crystal & system & theory & remark & quadrupole coupling C_Q of ²H [MHz] & field-gradient asymmetry η \\
\hline
low-density amorphous InGaZnO$_4$ (4.75 g/cm³) & H atom (neighbours In at 1.74 Å (which has 4 O); nearest O at 2.83 and 2.86 Å) at interstitial H (charge -1; as H on metal; nearest metals In at 1.7 Å, In at 3.0 Å, Ga at 3.2 Å, In at 3.3 Å and Zn at 3.6 Å) & r2SCAN meta-GGA & such values missed their lab check, which had only other elements; a learned potential made the glass; usually not the lowest form at this charge & 0.056 & 0.08 \\